Computed values

When a metal with a share of the trapped electrons at an O vacancy holding one H (charge -1; with two electrons trapped on metals) in InGaZnO4 in the amorphous phase is calculated with LAK on r2SCAN geometries (remark: such values missed their lab check; a learned potential made the glass; some sites may ionize in a larger cell; some sites include a lasting rearrangement of the glass; most sites are probably less stable than at charge +1), the size of the quadrupole coupling C_Q of ⁶⁷Zn (mean over the 5 sites where it's bonded to 4 O) is 13.9 MHz.
When the metal atom (of those within 4 Å) whose 1s level changes most at an O vacancy (charge +2) in a-InGaZnO (In:Ga:Zn = 3:1:2) is calculated with HSE06 on r2SCAN geometries (remark: such values missed their lab check; a learned potential made the glass; some sites include a lasting rearrangement of the glass), the size of the quadrupole coupling C_Q of ⁶⁷Zn (mean over 12 sites where that is Zn) is 34.7 MHz, the size of the quadrupole coupling C_Q of ⁶⁷Zn (lowest of 12 sites where that is Zn) is 14.3 MHz, the size of the quadrupole coupling C_Q of ⁶⁷Zn (highest of 12 sites where that is Zn) is 55.0 MHz, the scatter (1σ) of the size of the quadrupole coupling C_Q of ⁶⁷Zn (over 12 sites where that is Zn) is 15.1 MHz and the size of the quadrupole coupling C_Q of ⁶⁷Zn (mean over the 6 sites where it's bonded to 4 O) is 25.9 MHz.
We ran HSE06 on r2SCAN geometries on the nearest metal to an H on metal at an O vacancy holding two H (charge +2) in amorphous InZnO_x (In/Zn = 1/3) (remark: such values missed their lab check; a learned potential made the glass) and found that its size of the quadrupole coupling C_Q of ⁶⁷Zn (mean over 5 sites where that is Zn) is 16.3 MHz, its size of the quadrupole coupling C_Q of ⁶⁷Zn (lowest of 5 sites where that is Zn) is 11.6 MHz, its size of the quadrupole coupling C_Q of ⁶⁷Zn (highest of 5 sites where that is Zn) is 24.9 MHz and its scatter (1σ) of the size of the quadrupole coupling C_Q of ⁶⁷Zn (over 5 sites where that is Zn) is 5.3 MHz.
When the metal atom (of those within 4 Å) whose 1s level changes most at interstitial H (charge +1) in amorphous Ga-Zn oxide (Ga:Zn = 5:1) is calculated with DFT (r2SCAN) (remark: such values missed their lab check; a learned potential made the glass; some sites include a lasting rearrangement of the glass), the size of the quadrupole coupling C_Q of ⁶⁷Zn (mean over the 3 sites where it's bonded to 5 O) is 13.3 MHz, the size of the quadrupole coupling C_Q of ⁷¹Ga (mean over 22 sites where that is Ga) is 19.9 MHz, the size of the quadrupole coupling C_Q of ⁷¹Ga (lowest of 22 sites where that is Ga) is 10.0 MHz, the size of the quadrupole coupling C_Q of ⁷¹Ga (highest of 22 sites where that is Ga) is 32.8 MHz, the scatter (1σ) of the size of the quadrupole coupling C_Q of ⁷¹Ga (over 22 sites where that is Ga) is 6.4 MHz and the size of the quadrupole coupling C_Q of ⁷¹Ga (mean over the 16 sites where it's bonded to 4 O) is 21.2 MHz.
We ran LAK on r2SCAN geometries on the metal atom (of those within 4 Å) whose 1s level changes most at interstitial H (charge +1) in a-InGaZnO (In:Ga:Zn = 4:1:1) (remark: such values missed their lab check; a learned potential made the glass; some sites include a lasting rearrangement of the glass) and found that its size of the quadrupole coupling C_Q of ⁶⁷Zn (mean over 4 sites where that is Zn) is 23.7 MHz, its size of the quadrupole coupling C_Q of ⁶⁷Zn (lowest of 4 sites where that is Zn) is 15.0 MHz, its size of the quadrupole coupling C_Q of ⁶⁷Zn (highest of 4 sites where that is Zn) is 28.8 MHz and its scatter (1σ) of the size of the quadrupole coupling C_Q of ⁶⁷Zn (over 4 sites where that is Zn) is 6.1 MHz.
We ran LAK on r2SCAN geometries on the nearest metal to an H on metal at interstitial H (charge -1) in amorphous In-Ga-Zn oxide (In:Ga:Zn = 1:1:2) (remark: such values missed their lab check; a learned potential made the glass; some sites include a lasting rearrangement of the glass; most sites probably have a lower form) and found that its size of the quadrupole coupling C_Q of ⁶⁷Zn (mean over 22 sites where that is Zn) is 21.3 MHz, its size of the quadrupole coupling C_Q of ⁶⁷Zn (lowest of 22 sites where that is Zn) is 6.0 MHz, its size of the quadrupole coupling C_Q of ⁶⁷Zn (highest of 22 sites where that is Zn) is 44.8 MHz, its scatter (1σ) of the size of the quadrupole coupling C_Q of ⁶⁷Zn (over 22 sites where that is Zn) is 9.5 MHz, its size of the quadrupole coupling C_Q of ⁶⁷Zn (mean over the 16 sites where it's bonded to 3 O and 1 H) is 22.4 MHz and its size of the quadrupole coupling C_Q of ⁶⁷Zn (mean over the 5 sites where it's bonded to 4 O and 1 H) is 19.4 MHz.
When the nearest metal to an H on metal at an O vacancy holding one H (charge -1; with two electrons trapped on metals) in a-InGaZnO (In:Ga:Zn = 3:2:1) is calculated with LAK on r2SCAN geometries (remark: such values missed their lab check; a learned potential made the glass; most sites may ionize in a larger cell; some sites include a lasting rearrangement of the glass; most sites are probably less stable than at charge +1), the size of the quadrupole coupling C_Q of ⁶⁷Zn (mean over 4 sites where that is Zn) is 17.3 MHz, the size of the quadrupole coupling C_Q of ⁶⁷Zn (lowest of 4 sites where that is Zn) is 7.8 MHz, the size of the quadrupole coupling C_Q of ⁶⁷Zn (highest of 4 sites where that is Zn) is 30.1 MHz, the scatter (1σ) of the size of the quadrupole coupling C_Q of ⁶⁷Zn (over 4 sites where that is Zn) is 9.5 MHz, the size of the quadrupole coupling C_Q of ⁷¹Ga (mean over 15 sites where that is Ga) is 21.7 MHz and the size of the quadrupole coupling C_Q of ⁷¹Ga (lowest of 15 sites where that is Ga) is 10.1 MHz.
When the metal atom (of those within 4 Å) whose 1s level changes most at interstitial H (charge +1) in amorphous GaZnO_x (Ga/Zn = 1/2) is calculated with DFT (r2SCAN) (remark: such values missed their lab check; a learned potential made the glass; some sites include a lasting rearrangement of the glass), the size of the quadrupole coupling C_Q of ⁶⁷Zn (mean over 17 sites where that is Zn) is 25.0 MHz, the size of the quadrupole coupling C_Q of ⁶⁷Zn (lowest of 17 sites where that is Zn) is 7.7 MHz, the size of the quadrupole coupling C_Q of ⁶⁷Zn (highest of 17 sites where that is Zn) is 50.1 MHz and the scatter (1σ) of the size of the quadrupole coupling C_Q of ⁶⁷Zn (over 17 sites where that is Zn) is 9.9 MHz.